The recoil ejection of O from the surface of clean wurtzite ZnO(101̄0) surface (single trajectory, O bonded to 4 Zn atoms of the slab and 0.99 Å lower than the highest atom, given 8.016 eV of kinetic energy along the outward normal, 1.34 nm² supercell, T = 0 K) was studied in r2SCAN molecular dynamics, where its force pulling the O atom back toward the surface at 5.56 fs equals 1.53 eV/Å, its force pulling the O atom back toward the surface at 11.4 fs equals 1.76 eV/Å, its force pulling the O atom back toward the surface at 16.59 fs equals 3.31 eV/Å, its force pulling the O atom back toward the surface at 23.8 fs equals 3.74 eV/Å, its force pulling the O atom back toward the surface at 33.14 fs equals 1.84 eV/Å and its force pulling the O atom back toward the surface at 42.72 fs equals 1.43 eV/Å.

The recoil ejection of O from the surface of aminated m-HfO₂(001) (μ-NH₂: 3.8 per nm², μ-OH: 3.8 per nm²) (single trajectory, O bonded to 3 Hf atoms of the slab and 2.63 Å lower than the highest atom, given 12.42 eV of kinetic energy along the outward normal, 1.06 nm² supercell, T = 0 K) was studied in r2SCAN molecular dynamics, where its force pulling the O atom back toward the surface at 4.45 fs equals 2.45 eV/Å, its force pulling the O atom back toward the surface at 9.15 fs equals 3.86 eV/Å, its force pulling the O atom back toward the surface at 13.42 fs equals 4.61 eV/Å, its force pulling the O atom back toward the surface at 19.33 fs equals 4.16 eV/Å, its force pulling the O atom back toward the surface at 26.44 fs equals 1.81 eV/Å and its force pulling the O atom back toward the surface at 33.15 fs equals 1.63 eV/Å.

The recoil ejection of O from the surface of O/Cu(111) at a coverage of 6.1 atoms/nm² (PKA: outermost O with 3 O–Cu bonds to the surface, E_PKA = 4.79 eV, direction: outward normal, cell: 0.66 nm², temperature: 0 K, one trajectory) was studied in r2SCAN molecular dynamics, where its force pulling the O atom back toward the surface at 7.44 fs equals 4.14 eV/Å, its force pulling the O atom back toward the surface at 17.3 fs equals 2.18 eV/Å, its force pulling the O atom back toward the surface at 31.3 fs equals 1.22 eV/Å, its force pulling the O atom back toward the surface at 49.21 fs equals 0.55 eV/Å and its force pulling the O atom back toward the surface at 76.21 fs equals 0.20 eV/Å.